First-principles data

CsLu2CuTeSe3 (Cmcm)
functional: r2SCAN+rVV10
formation energy: -1.59 eV atom⁻¹

hexagonal tungsten dinitride (WN₂) (P6₄22)
functional: HSE06
formation energy: -0.13 eV atom⁻¹

rhombohedral MoB₆O₁₂ (R-3)
functional: r2SCAN+rVV10
formation energy: -2.39 eV atom⁻¹

tetragonal Zn₂CuNi (P4/mmm)
functional: r²SCAN
formation energy: -0.17 eV atom⁻¹